[HSE] Ni₂W, slab model of the (110) surface, ~11 Å thick ({111} of the parent cubic lattice), outermost Ni replaced by Co: net spin moment = 0.4 μ_B/atom
[HSE] orthorhombic Ni₃CoFe₂ (010) surface [Cmmm, orthorhombic], 5.2 Å thick: net spin moment = 1.8 μ_B/atom
[GGA-PBEsol] MoCo2Pt, (100) film, about 7 Å thick, with Rh for the outermost Co: net spin moment = 0.2 μ_B/atom
[HSE] Pu2Pt [Pnma]: net spin moment = 3.8 μ_B/atom
[r²SCAN] cubic IrCo₃Rh₄Mn₄Si₄ [P4̄3m, cubic]: net spin moment = 1.3 μ_B/atom
[r²SCAN] rhombohedral NiPd₅ (101̄0) surface [R32, rhombohedral], 6.7 Å thick: net spin moment = 0.5 μ_B/atom
[PBEsol+SOC] orthorhombic cobalt monogermanide (CoGe) [Pnma, orthorhombic], (100) face, 5.4 Å thick: net spin moment = 0.6 μ_B/atom
[vdW-DF] L12 Ni₃Mn (311) surface, 4.2 Å thick: net spin moment = 1.3 μ_B/atom
[r²SCAN] tetragonal Al₅CoTaTi₃ (110) surface [P4mm, tetragonal], 4.0 Å thick: net spin moment = 0.4 μ_B/atom
[GGA-PBEsol] monoclinic MnAgO₂ (100) surface [C2/m, monoclinic], 10.7 Å thick (remark: not the ground state): net spin moment = 1.0 μ_B/atom
[HSE] MnAu6Ag2 [C2/m]: net spin moment = 0.5 μ_B/atom
[HISS] CoNi3Cu2 [P3m1], (11-20) surface, 6.2 Å film: net spin moment = 0.8 μ_B/atom